crystal & symmetry & theory & result \\
\hline
Cs4Sn3I12 & R-3m, #166 & r2SCAN+rVV10 & E_f -1.1 eV per atom \\
NaCaN & F-43m & hybrid DFT (HSE06) & calculated Eg^dir 2.61 eV \\
LuAlCl6 & Pnn2 & hybrid DFT (HSE06) & calculated Eg 5.6 eV \\
Co6IrPd & P-6m2 & DFT (r2SCAN) & calculated Eg 0.0 eV \\
Zr3Pt2Al & Fd-3m & DFT (r2SCAN) & E_f -0.9 eV per atom \\
Na2SnSe2 & P-3m1, #164 & hybrid DFT (HSE06) & net magnetic moment μ 0.0 μ_B/atom \\
Na4HgP2 & R-3m, #166 & a fit to the RPA's screening (on r2SCAN's bands) & screening wave vector 1.05 Å⁻¹ \\
Lu3Y2AgAu4 & R-3m, #166 & DFT (r2SCAN) & bulk modulus 96 GPa \\